Simulation summary

CCHCHCHCHC on the (0001) surface of ruthenium | optB88-vdW//rev-vdW-DF2 (remark: the same calculation in rev-vdW-DF2 missed its lab check) | formation energy with CH4(g) and H2(g) as reference states 5.12 eV
MoO(acac) adsorbate on Mo(321), acac: acetylacetonate | RPBE//rev-vdW-DF2 (remark: the same calculation in rev-vdW-DF2 missed its lab check) | formation energy w.r.t. Mo(s) + CH4(g) + H2O(g) + H2(g) 3.29 eV
N on O's site in amorphous InGaZnO4 (cooled at 270 K/ps), at an O site originally bonded to Ga at 1.89 Å, Zn at 2.04 Å, Zn at 2.04 Å, Zn at 2.10 Å, Fermi level at the conduction band minimum, against ½N2 and ½O2 | hybrid DFT (HSE06) (remark: a learned potential made the glass; not checked against measurements, and a related check on crystals missed; a single hole may be bound too weakly; one site in one model; may include the glass's own relaxation) | E_form, charge state 0 4.95 eV
CH3CO on the (211) surface of rhodium | rev-vdW-DF2 (remark: this method missed its lab check) | formation energy E_f with respect to gaseous CH4, H2O and H2 1.22 eV